First-principles data

Compound, System, Functional, Remark, Result
O_i near the o-HfO₂(100)/a-SiO₂ interface, "0.1 Å into the orthorhombic HfO2 from interface 1, bonded to 4 Hf at charge +1, bonded to 3 Hf at charge -2, Fermi level at the VBM of orthorhombic HfO2, against O2 molecules", DFT-r2SCAN, one site in one model; its depth differs with its charge; not checked against measurements, defect formation energy in charge state -1 3.32 eV; defect formation energy in charge state -2 4.53 eV
Ge on Si's site near the interface of SiO2 on Si(001) (model 3), "1.6 Å into the amorphous SiO2 from interface 2, at a site bonded to 4 O, Fermi level at the VBM of Si, against Ge and Si", HISS, one site in one model; not checked against measurements, defect formation energy in charge state 0 3.90 eV
CH3N(CH2)CH2 adsorbed on Al/Cu-terminated θ-CuAl2(101), -, r2SCAN+rVV10//rev-vdW-DF2, the same calculation in rev-vdW-DF2 missed its lab check, "reaction energy to form it from the gases CH₄, NH₃ and H₂ 3.25 eV"
(N₂)_i in amorphous In–Ga–Zn–O (In:Ga:Zn = 5:1:6), "at a site beside a void where it rests at charge 0 as an N2 molecule, with N bonded to Zn at 2.49 Å, and N bonded to no metal, Fermi level at the conduction band minimum, against N2 gas", DFT-r2SCAN, a learned potential made the glass; not checked against measurements; without dispersion; one site in one model, formation energy in charge state 0 0.49 eV